Simulation summary

Q: What does r²SCAN give for Co2PdPtCu4 (P4mm) (+1.5% biaxial strain in the (001) plane)?
A: The computed band gap is 0.0 eV.